Crystal & Symmetry & Theory & Remark & Result \\
\hline
orthorhombic Cs2InGaH4 & Amm2 & PBEsol & - & S-wave velocity of the polycrystalline material 1.366 km s⁻¹; θD^el 158.8 K \\
triclinic BiSb3Si2O10 & P1 & PBEsol & - & S-wave velocity of the polycrystalline material 2.629 km s⁻¹; θD^el 364.7 K; reciprocal of the direction-averaged inverse hole effective mass 1.779 m_e \\
NbTa3Si2 & Fmm2 & PBEsol & - & S-wave velocity of the polycrystalline material 3.081 km s⁻¹; θD^el 406.8 K \\
trigonal RbK2Nb3O9 & P3m1 & PET-MAD-S 1.6 (machine-learned potential) & - & S-wave velocity of the polycrystalline material 2.664 km s⁻¹; θD^el 376.1 K \\
Ti2W2Co2CuPt & Fmmm & SevenNet-l3i5 (machine-learned potential) & doubtful: it relaxed to a cell whose proportions differ from the given one's by over 8% & S-wave velocity of the polycrystalline material 2.321 km s⁻¹; θD^el 324.2 K \\
monoclinic Ga3AlPBiAs2 & Pm & PET-MAD-S 1.6 (machine-learned potential) & - & S-wave velocity of the polycrystalline material 2.647 km s⁻¹; θD^el 302.4 K \\
triclinic HgZn4Te3S2 & P1 & Stillinger-Weber (force field) & - & S-wave velocity of the polycrystalline material 2.167 km s⁻¹; θD^el 245.0 K \\
Cu3Sc2AlO6 & C2/m & PET-MAD-S 1.6 (machine-learned potential) & - & S-wave velocity of the polycrystalline material 3.516 km s⁻¹; θD^el 516.2 K \\